DFT results

A surface Co atom (bonded to 7 Si, and to Se of the adsorbate; 0.4 Å below the adsorbate-free surface's top heavy atom) beside intact adsorbed H2Se on bare CoSi2(111), ending in a Si-Co-Si trilayer (coverage 0.91 per nm²) was studied in r2SCAN on r2SCAN+rVV10 geometries (remark: at best metastable, as a reacted form is lower), where its Bader charge of Co (ground state) equals -0.73 e and its Bader charge of Co (with the core hole, counting its charge) equals -0.50 e.

Within r2SCAN on r2SCAN+rVV10 geometries, a surface Co atom (bonded to 9 Co, and to 2 C and Mo of the adsorbate; 0.2 Å above the adsorbate-free surface's top heavy atom) beside intact adsorbed Mo(CO)6 on clean Co(0001) surface (adsorbate coverage of 1.19 per nm²) (remark: at best metastable, as a reacted form is lower) is found to have a Bader charge of Co (ground state) of 0.14 e, a Bader charge of Co (with the core hole, counting its charge) of 0.04 e, a local spin moment of Co (ground state) of 1.50 μB and a local spin moment of Co (with the core hole) of 0.31 μB.